First-principles data

rutile HfO₂ (P4₂/mnm), +2% [110] uniaxial strain; PBE; CBM effective mass 0.72 m0